formula  system  functional  remark  initial-state In 1s core-level binding energy shift relative to the In average in the defect-free film [eV]  initial-state chemical shift of the In 1s XPS binding energy from the same atom's defect-free value [eV]
In-Ga-Zn oxide (amorphous, 4:1:1 metal atomic ratio)  In atom (bonded to 6 O; 3.61 Å from the defect) at interstitial H (charge -1; as H on metal; nearest metals Ga at 1.6 Å, In at 2.8 Å, In at 3.1 Å, In at 3.3 Å and Ga at 3.3 Å)  r²SCAN  not checked against measurements; a learned potential made the glass; usually not the lowest form at this charge; without the cell's charged background, about 0.2 eV higher per unit of positive charge; with the core hole its sign may differ  -0.33  -0.01
a-InGaZnO$_4$ (cooling rate 3 K/ps)  In atom (bonded to 6 O; to 7 O without the defect; 3.25 Å from the defect) at an O vacancy (charge +2; the missing O was bonded to 2 In and 1 Ga; nearest metals Ga at 2.3 Å, In at 2.5 Å, Zn at 2.6 Å, In at 2.9 Å and Zn at 3.2 Å)  r²SCAN  not checked against measurements; a learned potential made the glass; includes a lasting rearrangement of the glass; without the cell's charged background, about 0.2 eV higher per unit of positive charge; with the core hole its sign may differ  0.41  -0.07
non-crystalline In-Ga oxide of metal composition In:Ga = 2:1  In atom (bonded to 5 O; 3.51 Å from the defect) at two interstitial H from a split H2 (charge 0; as one H on metal and a hydroxyl; the metals nearest to either H are In at 1.8 Å, Ga at 2.6 Å, In at 2.7 Å, In at 2.7 Å and In at 2.8 Å)  r²SCAN  not checked against measurements; a learned potential made the glass; with the core hole its sign may differ  -0.04  -0.01
In-Ga-Zn oxide (amorphous, 2:3:1 metal atomic ratio)  In atom (bonded to 4 O; to 5 O without the defect; 2.56 Å from the defect) at interstitial H (charge -1; as H on metal; nearest metals Zn at 1.6 Å, Zn at 1.8 Å, In at 2.6 Å, Ga at 3.1 Å and Ga at 3.4 Å)  r²SCAN  not checked against measurements; a learned potential made the glass; usually not the lowest form at this charge; includes a lasting rearrangement of the glass; without the cell's charged background, about 0.2 eV higher per unit of positive charge; with the core hole its sign may differ  0.40  0.03
non-crystalline In-Zn oxide of metal composition In:Zn = 5:1  In atom (neighbours O at 2.04, 2.08, 2.32, 2.38 and 2.52 Å; H at 1.87 Å; nearest metal In at 3.09 Å; 1.87 Å from the defect) at interstitial H (charge -1; as H on metal; nearest metals In at 1.9 Å, In at 1.9 Å, In at 2.3 Å, In at 3.0 Å and Zn at 3.6 Å)  r²SCAN  not checked against measurements; a learned potential made the glass; usually not the lowest form at this charge; without the cell's charged background, about 0.2 eV higher per unit of positive charge; with the core hole its sign may differ  -0.05  0.31
In-Ga-Zn oxide (amorphous, 10:1:1 metal atomic ratio)  In atom (bonded to 5 O; 3.30 Å from the defect) at interstitial H (charge +1; as a hydroxyl; nearest metals In at 2.8 Å, In at 2.9 Å, In at 2.9 Å, In at 3.0 Å and In at 3.0 Å)  r²SCAN  not checked against measurements; a learned potential made the glass; includes a lasting rearrangement of the glass; without the cell's charged background, about 0.2 eV higher per unit of positive charge; with the core hole its sign may differ  0.22  -0.18
a-In$_2$O$_3$  In atom (bonded to 5 O; 3.36 Å from the defect) at an O vacancy holding one H (charge +1; as H on metal; the missing O was bonded to 4 In; nearest metals In at 2.3 Å, In at 2.4 Å, In at 2.5 Å, In at 2.6 Å and In at 3.5 Å)  r²SCAN  not checked against measurements; a learned potential made the glass; without the cell's charged background, about 0.2 eV higher per unit of positive charge; with the core hole its sign may differ  -0.16  0.07
amorphous In-Ga-Zn oxide (In:Ga:Zn = 3:2:1)  In atom (bonded to 6 O; 1.88 Å from the defect) at an O vacancy (charge +2; the missing O was bonded to 1 In and 2 Ga; nearest metals In at 1.9 Å, Ga at 2.2 Å, Ga at 2.7 Å, Ga at 3.4 Å and Ga at 3.5 Å)  r²SCAN  not checked against measurements; a learned potential made the glass; includes a lasting rearrangement of the glass; without the cell's charged background, about 0.2 eV higher per unit of positive charge; with the core hole its sign may differ  -0.16  0.17
non-crystalline In-Ga oxide of metal composition In:Ga = 1:2  In atom (bonded to 6 O; 3.59 Å from the defect) at an O vacancy holding one H (charge +1; as H on metal; the missing O was bonded to 1 In and 2 Ga; nearest metals Ga at 1.8 Å, Ga at 1.9 Å, In at 2.1 Å, Ga at 3.0 Å and Ga at 3.3 Å)  r²SCAN  not checked against measurements; a learned potential made the glass; without the cell's charged background, about 0.2 eV higher per unit of positive charge; with the core hole its sign may differ  0.15  -0.04
non-crystalline In-Ga oxide of metal composition In:Ga = 1:1  In atom (with a share of the trapped electrons; neighbours O at 2.13 and 2.21 Å; nearest metal Ga at 3.15 Å; 2.82 Å from the defect) at interstitial H (charge -1; as a hydroxyl; nearest metals Ga at 2.4 Å, In at 2.7 Å, In at 2.8 Å, Ga at 3.0 Å and Ga at 3.1 Å)  r²SCAN  not checked against measurements; a learned potential made the glass; it may ionize in a larger cell; metals trap two of the electrons, and in HSE06 such forms are almost never as stable as charge +1; without the cell's charged background, about 0.2 eV higher per unit of positive charge; with the core hole its sign may differ  0.10  0.03
non-crystalline In-Zn oxide of metal composition In:Zn = 2:1  In atom (bonded to 5 O; to 6 O without the defect; 2.58 Å from the defect) at an O vacancy holding one H (charge +1; as H on metal; the missing O was bonded to 2 In and 2 Zn; nearest metals Zn at 2.2 Å, Zn at 2.3 Å, In at 2.3 Å, In at 2.6 Å and In at 3.0 Å)  r²SCAN  not checked against measurements; a learned potential made the glass; without the cell's charged background, about 0.2 eV higher per unit of positive charge; with the core hole its sign may differ  0.00  0.17
In-Ga-Zn oxide (amorphous, 1:1:4 metal atomic ratio)  In atom (bonded to 5 O; 3.66 Å from the defect) at an O vacancy with one H 2.9 Å away (charge -1; as H on metal; the missing O was bonded to 4 Zn; the metals nearest to the vacant site are Zn at 1.1 Å, Zn at 1.6 Å, Zn at 2.2 Å, Zn at 3.2 Å and Zn at 3.3 Å)  r²SCAN  not checked against measurements; a learned potential made the glass; metals trap two of the electrons, and in HSE06 such forms are almost never as stable as charge +1; includes a lasting rearrangement of the glass; without the cell's charged background, about 0.2 eV higher per unit of positive charge; with the core hole its sign may differ  0.10  0.02
In-Ga-Zn oxide (amorphous, 2:2:1 metal atomic ratio)  In atom (bonded to 5 O; 3.59 Å from the defect) at interstitial H (charge -1; as a hydroxyl; nearest metals In at 2.6 Å, Ga at 2.7 Å, In at 2.8 Å, Ga at 2.8 Å and In at 2.8 Å)  r²SCAN  not checked against measurements; a learned potential made the glass; metals trap two of the electrons, and in HSE06 such forms are almost never as stable as charge +1; includes a lasting rearrangement of the glass; without the cell's charged background, about 0.2 eV higher per unit of positive charge; with the core hole its sign may differ  -0.22  -0.49
amorphous In-Ga-Zn oxide (In:Ga:Zn = 1:4:1)  In atom (bonded to 5 O; to 4 O without the defect; 3.85 Å from the defect) at interstitial H (charge -1; as a hydroxyl; nearest metals Ga at 2.4 Å, Ga at 2.5 Å, In at 2.5 Å, Ga at 3.3 Å and Ga at 3.5 Å)  r²SCAN  not checked against measurements; a learned potential made the glass; the structure isn't a minimum in HSE06; metals trap two of the electrons, and in HSE06 such forms are almost never as stable as charge +1; includes a lasting rearrangement of the glass; without the cell's charged background, about 0.2 eV higher per unit of positive charge; with the core hole its sign may differ  0.24  0.04
In-Ga-Zn oxide (amorphous, 5:1:6 metal atomic ratio)  In atom (bonded to 6 O and 1 H; to 6 O without the defect; 2.08 Å from the defect) at interstitial H (charge -1; as H on metal; nearest metals In at 1.9 Å, In at 2.1 Å, Zn at 2.7 Å, Zn at 2.9 Å and In at 3.1 Å)  r²SCAN  not checked against measurements; a learned potential made the glass; usually not the lowest form at this charge; without the cell's charged background, about 0.2 eV higher per unit of positive charge; with the core hole its sign may differ  -0.09  -0.10
non-crystalline In-Ga oxide of metal composition In:Ga = 3:1  In atom (bonded to 6 O; 3.90 Å from the defect) at an O vacancy holding one H (charge +1; as H on metal; the missing O was bonded to 3 In and 1 Ga; nearest metals In at 2.1 Å, Ga at 2.2 Å, In at 2.2 Å, In at 2.5 Å and In at 3.4 Å)  r²SCAN  not checked against measurements; a learned potential made the glass; without the cell's charged background, about 0.2 eV higher per unit of positive charge; with the core hole its sign may differ  0.09  0.04
In-Ga-Zn oxide (amorphous, 3:1:1 metal atomic ratio)  In atom (with a share of the trapped electrons; neighbours O at 2.08, 2.11 and 2.14 Å; nearest metal In at 2.76 Å; 1.56 Å from the defect) at an O vacancy with one H 3.6 Å away (charge -1; as H on metal; the missing O was bonded to 2 In and 1 Zn; the metals nearest to the vacant site are In at 1.6 Å, In at 2.1 Å, In at 2.2 Å, Zn at 2.6 Å and Zn at 3.1 Å)  r²SCAN  not checked against measurements; a learned potential made the glass; it may ionize in a larger cell; metals trap two of the electrons, and in HSE06 such forms are almost never as stable as charge +1; without the cell's charged background, about 0.2 eV higher per unit of positive charge; with the core hole its sign may differ  0.09  0.13
non-crystalline In-Zn oxide of metal composition In:Zn = 1:5  In atom (bonded to 6 O; 2.86 Å from the defect) at interstitial H (charge -1; as a hydroxyl; nearest metals Zn at 2.4 Å, Zn at 2.4 Å, Zn at 2.6 Å, Zn at 2.8 Å and In at 2.9 Å)  r²SCAN  not checked against measurements; a learned potential made the glass; it may ionize in a larger cell; metals trap two of the electrons, and in HSE06 such forms are almost never as stable as charge +1; without the cell's charged background, about 0.2 eV higher per unit of positive charge; with the core hole its sign may differ  -0.03  0.09
amorphous In-Zn oxide (In:Zn = 1:2)  In atom (bonded to 6 O; to 5 O without the defect; 2.88 Å from the defect) at interstitial H (charge +1; as a hydroxyl; nearest metals Zn at 2.5 Å, Zn at 2.5 Å, Zn at 2.7 Å, Zn at 2.7 Å and In at 2.8 Å)  r²SCAN  not checked against measurements; a learned potential made the glass; without the cell's charged background, about 0.2 eV higher per unit of positive charge; with the core hole its sign may differ  -0.43  -0.29
In-Ga-Zn oxide (amorphous, 2:1:1 metal atomic ratio)  In atom (bonded to 6 O; 3.78 Å from the defect) at an O vacancy with one H 2.9 Å away (charge -1; as H on metal; the missing O was bonded to 2 In, 1 Ga and 1 Zn; the metals nearest to the vacant site are Ga at 1.6 Å, In at 1.9 Å, Zn at 2.3 Å, In at 2.3 Å and Zn at 3.0 Å)  r²SCAN  not checked against measurements; a learned potential made the glass; it may ionize in a larger cell; metals trap two of the electrons, and in HSE06 such forms are almost never as stable as charge +1; without the cell's charged background, about 0.2 eV higher per unit of positive charge; with the core hole its sign may differ  -0.34  -0.26
In-Ga-Zn oxide (amorphous, 2:1:3 metal atomic ratio)  In atom (bonded to 6 O; 3.98 Å from the defect) at an O vacancy holding one H (charge +1; as H on metal; the missing O was bonded to 1 In, 1 Ga and 2 Zn; nearest metals Zn at 1.8 Å, Zn at 1.9 Å, In at 2.2 Å, Ga at 2.3 Å and Zn at 3.4 Å)  r²SCAN  not checked against measurements; a learned potential made the glass; without the cell's charged background, about 0.2 eV higher per unit of positive charge; with the core hole its sign may differ  0.32  0.12